r2SCAN+rVV10 run on ZrO₂(1̄11) (monoclinic, fluorinated surface, 18.0 F/nm²), ligand transfer F* + NbCl5 → Cl* + NbFCl4, which hands Cl to a top Zr atom (originally bonded to 5 F and 3 O), 1.33 nm² surface cell (remark: the starting site has a lower form; the surface is metastable, as it has a lower form) finished: r(Cl-Zr) at the TS, bond formed = 2.80 Å, r(Nb-F) at the TS, bond formed = 2.04 Å, interatomic Nb-Cl distance in the activated complex (bond cleaved by the reaction) = 3.30 Å, interatomic F-Zr distance in the activated complex (bond cleaved by the reaction) = 2.15 Å, lower limit of the imaginary vibrational frequency at the transition state = 33 cm-1